rhombohedral InGa3AsSb3 (space group R3m) / PET-OMAD-S (machine-learned potential) / min. optical phonon freq. at Γ (imag. as negative) 46.48 1/cm